Calculated properties

Crystal  Symmetry  System  Functional  Calculated min. direct gap [eV]  measured
C  Fd-3m  at 12 GPa  HSE06@PBE  7.035  C (diamond, Fd-3m) at ambient pressure: smallest direct gap 7.3 eV